Calculated properties

When a tetragonal Rb2TcCl2Br4(101) slab (No. 139) (5.8 Å slab) is calculated with r2SCAN meta-GGA, the surface energy is 0.10 J/m2.
When the (010) surface of SrCa5Zn6 (Cmmm) (7.8 Å film) is calculated with PET-OMat-S (machine-learned potential), the surface energy is 0.57 J/m2.